With PBEsol, we obtain for Ag2AlTeSe4 in No. 1 an electronic DOS in a window of about ±0.4 eV centered on the Fermi energy of 0.327 states/eV per atom.

Calculations on Sr2Mg2Ag3AuZn2 in No. 5 with optB88-vdW yield an electronic DOS in a window of about ±0.4 eV centered on the Fermi energy of 0.478 states/eV per atom.

With HSE12, we obtain for LaRhNiSnAs in P4/nmm an electronic DOS in a window of about ±0.4 eV centered on the Fermi energy of 0.393 states/eV per atom.

With PBEsol, we obtain for Ti4TaW13 in No. 156 (near pair) an electronic DOS in a window of about ±0.4 eV centered on the Fermi energy of 0.772 states/eV per atom.

With OFR2, we obtain for AuCu6Sn5 in P-6m2 an electronic DOS in a window of about ±0.4 eV centered on the Fermi energy of 0.375 states/eV per atom.

Calculations on a neutral Zn vacancy in HfRh2Zn in P4/mmm (32-atom cell) with HSE06 yield an electronic DOS in a window of about ±0.4 eV centered on the Fermi energy of 0.159 states/eV per atom.

Calculations on Sr2Mg3GaSn4 in P-4m2 with r²SCAN+SOC yield an electronic DOS in a window of about ±0.4 eV centered on the Fermi energy of 0.246 states/eV per atom.

With r2SCAN, we obtain for TaNbSn in No. 107 an electronic DOS in a window of about ±0.4 eV centered on the Fermi energy of 0.457 states/eV per atom.

With HSE06, we obtain for a palladium substitutional on scandium (Pd_{Sc}) in NaCl-type ScSe (1 out of 16) an electronic DOS in a window of about ±0.4 eV centered on the Fermi energy of 0.451 states/eV per atom.

Calculations on Ba2V2Ni2AsP3 in No. 5 with SOGGA yield an electronic DOS in a window of about ±0.4 eV centered on the Fermi energy of 0.550 states/eV per atom, a spin polarization near EF of 32.45 % and a maximum site-projected spin moment of 1.015 μB.

Calculations on Lu substituting for Y in Mg3YPd4 in P4/mmm (1 in 4) with PBEsol yield an electronic DOS in a window of about ±0.4 eV centered on the Fermi energy of 0.395 states/eV per atom.

With HSE03, we obtain for Au6Ag2Zn3 in No. 12 an electronic DOS in a window of about ±0.4 eV centered on the Fermi energy of 0.228 states/eV per atom.

Calculations on a neutral missing ruthenium atom (v_{Ru}) in Hf3Ru2Ir in No. 123 (24-atom supercell) with BLYP yield an electronic DOS in a window of about ±0.4 eV centered on the Fermi energy of 0.500 states/eV per atom.

With HSE06, we obtain for Zr2MnCu in No. 123 an electronic DOS in a window of about ±0.4 eV centered on the Fermi energy of 0.620 states/eV per atom.

With r2SCAN, we obtain for Mn2Co8AlIn5 in No. 10 an electronic DOS in a window of about ±0.4 eV centered on the Fermi energy of 0.861 states/eV per atom, a spin polarization near EF of -43.09 %, a maximum site-projected spin moment of 3.642 μB and an alloy formation enthalpy from the R-3m parent compounds MnCo4In3 and MnCo4Al3 of 26.91 meV atom⁻¹.

With PBEsol+SOC, we obtain for Mn2AlGaGe2 in No. 74 an electronic DOS in a window of about ±0.4 eV centered on the Fermi energy of 0.539 states/eV per atom, a maximum site-projected spin moment of 2.161 μB and a max. abs. orbital moment on a single atom of 0.024 μB.